crystal  symmetry  case  functional  result  expt.
ordered Hf0.4Ti0.6N  I4/mmm  O atom occupying a N lattice site (O_N) (next to 1 Hf and 5 Ti), x_O = 10%  PBEsol  cell parameter a 3.078 Å; length of lattice vector c 21.64 Å; average nearest-neighbor distance at the 6-coordinate dopant site 2.178 Å; lattice volume change on a per-atom basis 0.135 %  -
zinc-blende GaP  -  -  PBEsol  cell parameter a 5.436 Å; mass density 4.165 g/cc; average nearest-neighbor distance 2.354 Å; average distance d_avg from P to the 4 nearest atoms 2.354 Å  a = 5.45 Å (300 K), density 4.1297 g/cm³ (single crystal, 300 K)
ordered Si0.125Ge0.875  P3m1  In atom occupying a Ge lattice site (In_Ge) (site 6 of 7), on 1 of 63 sublattice sites  PBEsol  cell parameter a 3.989 Å; length of lattice vector c 13.07 Å; average nearest-neighbor distance at the 4-coordinate dopant site 2.542 Å; lattice volume change on a per-atom basis 0.595 %  -
BFeNi  Ima2  -  PBEsol  cell parameter a 4.184 Å; b lattice parameter 4.994 Å; length of lattice vector c 4.963 Å; mass density 8.028 g/cc; average nearest-neighbor distance 2.112 Å; shortest interatomic distance d_min 2.092 Å  -